Calculated properties

With GGA-PBE, we obtain for CrSi (space group P213) (+1% uniaxial strain along [111]) an electronic DOS in a window of about ±0.2 eV centered on the Fermi energy of 1.044 states/eV per atom.
With rSCAN, we obtain for Mn3PdN (space group Pm-3m) (on the lattice of Mn3NiN) an electronic DOS in a window of about ±0.2 eV centered on the Fermi energy of 0.480 states/eV per atom, a spin polarization ratio near the Fermi energy of 36.74 % and a largest atomic spin magnetic moment of 2.992 μ_B.
Calculations on SnReS4 (space group P2/m) (on the lattice of SnReSe4) with rev-vdW-DF2 yield an electronic DOS in a window of about ±0.2 eV centered on the Fermi energy of 0.600 states/eV per atom, a spin polarization ratio near the Fermi energy of 35.94 % and a largest atomic spin magnetic moment of 0.815 μ_B.
With DFT-LDA, we obtain for TiSnSe3Te (space group P3m1) an electronic DOS in a window of about ±0.2 eV centered on the Fermi energy of 0.200 states/eV per atom.